DFT results

α-quartz SiO2 (P3221), Nb on Si's site, charge -1, spin 1, about C2 symmetry, nucleus: O with 2 Si at 1.61 to 1.62 Å, 3.53 Å from the atom with the most spin, mean of 2 alike | r2SCAN on HSE06 geometries | quadrupole coupling eQVzz/h of ¹⁷O -5.32 MHz | net spin on the atom (in its Voronoi cell) 0.003 electrons
monoclinic hafnia (P2_1/c), O monovacancy paired with a Ti substitutional on Hf, charge -1, spin 1/2, on the O site with 3 Hf at a mean 2.08 Å, about C1 symmetry, nucleus: O with 2 Hf at 2.02 to 2.09 Å and 1 Ti at 2.04 Å, 2.04 Å from the atom with the most spin | r2SCAN on HSE06 geometries (remark: the sign means little, as η is near 1) | quadrupole coupling eQVzz/h of ¹⁷O 0.62 MHz
alpha-aluminum oxide (R-3c), H at an interstitial site paired with a F substitutional on O, charge +1, spin 1/2, about C1 symmetry, nucleus: O with 4 Al at 1.86 to 2.00 Å and 1 H at 2.00 Å, 2.0 Å from the atom with the most spin | r2SCAN on HSE06 geometries (remark: this charge is never the stable one) | quadrupole coupling eQVzz/h of ¹⁷O 2.13 MHz | net spin on the atom (in its Voronoi cell) 0.069 electrons
rutile titania (P4_2/mnm), Al substitutional on Ti, charge 0, spin 1/2, about C1 symmetry, nucleus: O with 2 Ti at 1.92 to 1.94 Å and 1 Al at 1.94 Å, 2.7 Å from the atom with the most spin | r2SCAN on HSE06 geometries (remark: the sign means little, as η is near 1) | quadrupole coupling eQVzz/h of ¹⁷O 1.53 MHz
m-zirconium dioxide, Cl substitutional on O, charge +2, spin 1/2, on the O site with 3 Zr at a mean 2.09 Å, about C1 symmetry, nucleus: O with 3 Zr at 2.06 to 2.15 Å, 2.66 Å from the atom with the most spin | r2SCAN on HSE06 geometries (remark: this charge is never the stable one) | quadrupole coupling eQVzz/h of ¹⁷O 0.67 MHz | net spin on the atom (in its Voronoi cell) 0.043 electrons
IGZO (InGaZnO4) (P2/m), native Ga interstitial, Ga and Zn ordered in rows, charge +2, spin 1/2, about Cs symmetry, nucleus: O with 1 Zn at 2.04 Å and 3 In at 2.10 to 2.16 Å, 2.1 Å from the atom with the most spin, mean of 2 alike | DD-PBE0 on HSE06 geometries (remark: this charge is never the stable one; the sign means little, as η is near 1) | quadrupole coupling eQVzz/h of ¹⁷O -1.81 MHz
wurtzite ZnO (P63mc), Ni on Zn's site, charge +1, spin 3/2, about C3v symmetry, nucleus: O with 1 Ni at 1.87 Å and 3 Zn at 2.03 Å, 1.87 Å from the atom with the most spin, mean of 4 alike | r2SCAN on HSE06 geometries | quadrupole coupling eQVzz/h of ¹⁷O -2.19 MHz | net spin on the atom (in its Voronoi cell) 0.211 electrons